Simulation summary

r2SCAN meta-GGA run on Y8Pd2Au [C2/m, #12] finished: magnitude of e²qQ/h at the Au site = 70.8 MHz, highest ν_NQR(Au) = 40.7 MHz
r2SCAN meta-GGA run on Mg5IrAu [P4/mmm] finished: electric field gradient (EFG) Vzz at iridium nuclei = -2.22 ×10²¹ V/m², EFG asymmetry parameter η at the Ir site = 0.00, magnitude of e²qQ/h at the Ir site = 43.9 MHz, highest ν_NQR(Ir) = 21.9 MHz, electric field gradient (EFG) Vzz at gold nuclei = 20.3 ×10²¹ V/m², EFG asymmetry parameter η at the Au site = 0.00
r2SCAN meta-GGA run on BaAu2GaAl [I-4m2, #119], 197Au Mössbauer parameters finished: quadrupole splitting (QS) at the Au site = 0.71 mm/s, electric field gradient (EFG) Vzz at gold nuclei = 6.66 ×10²¹ V/m², EFG asymmetry parameter η at the Au site = 0.02
r2SCAN meta-GGA run on LiPbP3O9 [P-1, #2], at 300 K finished: percent 4-phonon contribution to τ⁻¹ of heat-carrying phonons = 10, percent of lattice heat conduction due to interband phonon tunneling = 27
r²SCAN with HSE06 band edges run on rubidium titanyl phosphate [Pna21, #33], barium on the rubidium site, site 4a at 0.12 0.78 0.25, in the growth that favours it most (remark: further charges may be stable) finished: defect formation energy of the 0 charge state for EF at the valence band edge = 0.00 eV
r2SCAN meta-GGA run on LaMg4Ir2 [P42/mnm], 193Ir Mössbauer spectrum finished: quadrupole splitting (QS) at the Ir site = -3.49 mm/s, electric field gradient (EFG) Vzz at iridium nuclei = -22.6 ×10²¹ V/m², EFG asymmetry parameter η at the Ir site = 0.12
r²SCAN+rVV10 run on CsRb3Au6S5 [P31m, #157], 197Au Mössbauer parameters finished: quadrupole splitting (QS) at the Au site = -5.47 mm/s, electric field gradient (EFG) Vzz at gold nuclei = -51.5 ×10²¹ V/m², EFG asymmetry parameter η at the Au site = 0.08
r²SCAN with spin–orbit coupling run on BiMn2Se4 [Cmcm] finished: mL(Bi) with spins along the c direction = -0.016 Bohr magnetons, mL(Mn) with spins along the c direction = 0.016 Bohr magnetons, Bi orbital moment for magnetization along the a axis = -0.029 Bohr magnetons, Mn orbital moment for magnetization along the a axis = 0.019 Bohr magnetons